First-principles data

compound & symmetry & case & theory & remark & a_iso(²⁷Al) [MHz] & ²⁷Al dipolar hyperfine coupling b (A_∥ = a_iso + 2b) [MHz] \\
\hline
wurtzite AlN & P63mc & V_{N}–Ge_{Al}, charge -1, spin 1/2, about Cs symmetry, nucleus: Al with 4 N at 1.86 to 1.90 Å, 5.27 Å from the atom with the most spin, mean of 2 alike & DD-PBE0 on HSE06 geometries & this charge is never the stable one; rough, as it's sensitive to the k-mesh; the isotropic part lacks core polarization & 14.9 & 1.56 \\
α-Al2O3 & R-3c & Nb_{Al}, charge -1, spin 3/2, about C3 symmetry, nucleus: Al with 6 O at 1.79 to 2.01 Å, 3.24 Å from the atom with the most spin, mean of 3 alike & DD-PBE0 on HSE06 geometries & the isotropic part lacks core polarization & 4.29 & 0.51 \\